Task: estimate the EAM (force field) result for TaW5Mo (Fmm2) (-4.5% biaxial strain in the (001) plane).
Answer: volume 15 Å³ per atom

Task: estimate the MACE-MPA-0 (machine-learned potential) result for CaZn3In intermetallic (I4mm, no. 107) (+1% equibiaxial strain in (100)).
Answer: volume 22 Å³ per atom

Q: What does LDA give for CsV2S2O (P4/mmm)?
A: The volume is 18 Å³ per atom.

Q: What does r²SCAN give for MgAgZn2Se4 (magnesium silver zinc selenide) (C2, no. 5)?
A: The volume is 24 Å³ per atom.

Q: What does r²SCAN give for inverse Heusler GaFeTi2?
A: The volume is 14 Å³ per atom.

Task: estimate the HSE result for Hf4Ru3Zn (P4/mmm).
Answer: volume 17 Å³ per atom

Q: What does GGA-PBEsol give for WCu3 intermetallic (I4/mmm, no. 139)?
A: The volume is 12 Å³ per atom.

Q: What does GGA-PBEsol give for As4N6O (Pnnm, no. 58)?
A: The volume is 16 Å³ per atom.

Q: What does PET-MAD-S 1.6 (machine-learned potential) give for LaPtAuPb2 intermetallic (P4/nmm, no. 129)?
A: The volume is 25 Å³ per atom.

Q: What does rev-vdW-DF2 give for VTi3S3Se5 (P3m1, no. 156) (uniaxial strain ε = +1.5% along [1-100])?
A: The volume is 20 Å³ per atom.

Q: What does r2SCAN+D3(BJ) give for V3Te2Se4 (Cm, no. 8) (uniaxial strain ε = +1% along [010])?
A: The volume is 21 Å³ per atom.

Task: estimate the GGA-PBEsol result for Cr3Au5 (Cmmm) (remark: not the ground state).
Answer: volume 16 Å³ per atom